compound & symmetry & method & remark & result \\
\hline
orthorhombic ZnSeO$_{3}$ & Pnma & DFT (r2SCAN) & - & distance to the next valence band 0.00 eV \\
tetragonal ordered SrTe$_{0.5}$Se$_{0.5}$ & P4/mmm & r2SCAN+rVV10 & - & formation energy -2.17 eV per atom \\
cubic Ca$_{2}$Ge & - & DFT (r2SCAN) & - & mean Bader basin volume (Ca) 17.2 Å³; mean Bader basin volume (Ge) 57.9 Å³ \\
MnF4 & P21/c & r2SCAN+U+rVV10 & - & elastic constant (C11) 37.3 GPa; elastic constant (C12) 10.5 GPa; elastic constant (C13) 16.3 GPa; elastic constant (C22) 47.9 GPa; elastic constant (C23) 21.8 GPa; elastic constant (C33) 96.9 GPa \\
tetragonal MgFe$_{2}$RuC & P4/mmm & DFT (r2SCAN) & metallic, and in good metals electrons carry most of the heat & bulk over shear modulus 1.74; longitudinal sound speed 6.66 km/s; transverse sound speed 3.80 km/s; mean sound speed 4.23 km/s; Debye temperature 546 K; minimum lattice thermal conductivity 1.5 W/(m K) \\
monoclinic K$_{3}$YF$_{6}$ & P2$_{1}$/c & DFT (r2SCAN) & - & mean Bader basin volume (K) 20.0 Å³; mean Bader basin volume (Y) 12.3 Å³; mean Bader basin volume (F) 18.5 Å³ \\
Ni8GaAs2 & C2/m & DFT (r2SCAN) & - & quadrupole coupling size (As) 37.0 MHz; highest NQR line (As) 19.8 MHz \\
triclinic Li$_{2}$TlReCl$_{8}$ & P$\bar{1}$ & hybrid DFT (HSE06) & - & calculated band gap 0.77 eV \\
Hg2SeO2F2 & P2/c & hybrid DFT (HSE06) & - & calculated band gap 4.33 eV \\
trigonal InGaMo$_{2}$O$_{8}$ & P$\bar{3}$m1 & r2SCAN+U & - & quadrupole coupling size (Ga) 1.49 MHz; highest NQR line (Ga) 0.747 MHz; field gradient Vzz (Mo) 1.99 ×10²¹ V/m²; field gradient's asymmetry (Mo) 0.00; quadrupole coupling size (Mo) 1.06 MHz; highest NQR line (Mo) 0.318 MHz \\
monoclinic PbLaO$_{2}$Cl & P2$_{1}$/m & DFT (r2SCAN) & - & hole mass (at 18° from a) 1.2 m_e; hole mass (along b) 2.5 m_e; hole mass (at 18° from the normal to the ab plane) 3.4 m_e \\
cubic Be$_4$TcTi & No. 216 & DFT (r2SCAN) & - & reflectance (450 nm) 57 %; reflectance (550 nm) 57 %; reflectance (633 nm) 57 %; reflectance (650 nm) 56 % \\
monoclinic Cu$_{2}$Ge$_{3}$O$_{8}$ & C2/m & r2SCAN+U & - & largest spin moment within a sphere 0.73 μB \\
monoclinic NaBaCr$_{2}$F$_{9}$ & P2$_{1}$/c & r2SCAN+U & - & net magnetic moment 0.00 μB per atom \\
K4RuO5 & C2 & hybrid DFT (HSE06) & - & calculated least direct gap 2.69 eV \\
CrN & I41md & DFT (r2SCAN) & - & plasma frequency 1.18 eV; rms Fermi velocity 1.39 ×10⁵ m/s; resistivity times mean free path 54.9 ×10⁻¹⁶ Ω m²; lowest plasma frequency 0.96 eV; highest plasma frequency 1.28 eV; resistivity times mean free path along best axis 47.4 ×10⁻¹⁶ Ω m² \\
monoclinic Ti$_{2}$Ta$_{4}$C$_{3}$Sb$_{3}$ & C2/c & DFT (r2SCAN) & - & calculated band gap with spin-orbit coupling 0.00 eV \\
orthorhombic LaSc$_{2}$Zr & Pmmm & DFT (r2SCAN) & - & mean Bader charge (La) 0.17 e; mean Bader charge (Sc) 0.59 e; mean Bader charge (Zr) -1.35 e \\
orthorhombic WMo$_{5}$ & Cmmm & DFT (r2SCAN) & - & reflectance (450 nm) 60 %; reflectance (550 nm) 58 %; reflectance (633 nm) 58 %; reflectance (650 nm) 58 % \\
cubic CaYPdAg & F$\bar{4}$3m & DFT (r2SCAN) & - & permittivity at 633 nm (ε1) -7.2; permittivity at 633 nm (ε2) 8.8 \\
orthorhombic Na$_{3}$PtSb$_{2}$ & Immm & r2SCAN+rVV10 & - & mean Bader basin volume (Na) 10.3 Å³; mean Bader basin volume (Pt) 30.1 Å³; mean Bader basin volume (Sb) 43.8 Å³ \\
monoclinic Zn$_{2}$GaAl$_{2}$ & C2/m & DFT (r2SCAN) & elastically unstable & density 5.18 g/cm³ \\
orthorhombic KGaH$_{2}$ & Cmcm & r2SCAN shifted to the HSE06 gap & - & refractive index at long wavelengths 2.27; electronic permittivity 5.14; refractive index at 589 nm 3.13; birefringence at long wavelengths 0.881; birefringence at 589 nm 2.632; onset of direct absorption at 1 per μm 1.81 eV \\
parageorgbokiite (Cu$_{5}$O$_{2}$(SeO$_{3}$)$_{2}$Cl$_{2}$) & - & r2SCAN+U & - & net magnetic moment 0.00 μB per atom \\